Computed values

cubic InNbCu4 (space group F-43m, No. 216)
functional: PBEsol
remark: without LO-TO splitting
top zone-centre optical mode: 329 1/cm

trigonal BiTeF (space group P3m1, No. 156)
functional: SevenNet-0+D3(BJ) (machine-learned potential)
remark: doubtful: it relaxed to a cell whose proportions differ from the given one's by over 8%; without LO-TO splitting
top zone-centre optical mode: 171 1/cm

hexagonal SrLiSi (space group P63/mmc, No. 194)
functional: r2SCAN
V/N: 25.0 A^3/atom

monoclinic Cd3BiI3 (space group Pm, No. 6)
functional: r2SCAN
remark: without LO-TO splitting
top zone-centre optical mode: 167 1/cm

ZrAgZn (space group P-6m2)
functional: LAK
formation energy from the elements: -0.06 eV per atom

trigonal Sr2CaMg6N6 (space group P-31m, No. 162)
functional: PBEsol
average ε∞: 6.011
κl,avg (300 K): 7.098 W m-1 K-1
phonon thermal conductivity κph in the plane normal to c at room temperature: 7.752 W m-1 K-1
c-axis phonon thermal conductivity κph at room temperature: 5.790 W m-1 K-1
average lattice thermal conductivity of the isotopically pure crystal at room temperature: 7.180 W m-1 K-1
mean long-wavelength refractive index: 2.452

tetragonal YSc2Rh3 (space group P4/mmm, No. 123)
functional: PBEsol
directionally averaged bare plasma frequency: 4.413 eV
in-plane Drude plasma frequency: 4.556 eV
Drude ħω_p (c-axis component): 4.113 eV
orientation-averaged ρλ product: 15.94 10⁻¹⁶ Ω m²
in-plane ρλ product: 15.19 10⁻¹⁶ Ω m²
ρ × λ parallel to the c axis: 17.70 10⁻¹⁶ Ω m²

orthorhombic TiRu2RhAl2 (space group Cmmm, No. 65), +1.2% uniaxial strain along [010]
functional: r2SCAN
lattice parameter a: 4.255 Å
unit-cell parameter b: 12.75 Å
unit-cell edge length c: 3.033 Å
theoretical density: 8.211 g/cm3
average nearest-neighbor distance: 2.604 Å
minimum distance from Ru to its nearest neighbors: 2.600 Å